DFT results

Within BEEF-vdW, the plumbic oxide (0 0 1) surface [Pnma, no. 62] (film thickness 11.3 Å) (remark: doubtful: it includes the strain energy of another functional's geometry) is found to have a surface formation energy of 1.08 J/m^2.
Within optB88-vdW, Al9Nb2Ta [C2/m, no. 12] is found to have a density of states N(E) averaged over approximately EF ± 0.4 eV of 0.175 states/eV per atom.